With r2SCAN+D4, we obtain for N2IBrCl2 [P-1] an energy of mixing from NBrCl and NICl in the P-1 structure of 0.860 meV/atom.